Calculated properties

Compound & Symmetry & System & Functional & Remark & IP [eV] \\
\hline
orthorhombic MgSiN$_{2}$(100) & Pna2$_{1}$ & - & r2SCAN & - & 4.9 \\
PrVO4 & I41/amd & (100) surface & r2SCAN & 4f levels left out & 7.3 \\